Computed values

Q: What does RPBE give for Ag at the bcc Mo Σ3(110) twist grain boundary (solute concentration at the boundary of 1 atom/0.84 nm²) (remark: the same calculation in r2SCAN missed its lab check)?
A: The ΔE_seg for the most stable segregation site, bulk Mo substitutional reference (negative = attractive) is -0.29 eV.

Task: estimate the DFT (r2SCAN) result for Ge segregated to the coincidence interface between Mo(001) and TiN(001) (substituting on the most open Mo site, one solute atom per 0.79 nm², matched at 8:9 surface cells, rotated by 45°, TiN strained by -0.7% and -0.7%) (remark: not checked against measurements; an idealized interface, with no sites tried inside the TiN).
Answer: segregation energy relative to a substitutional site in bulk Mo (negative = favorable segregation) 0.78 eV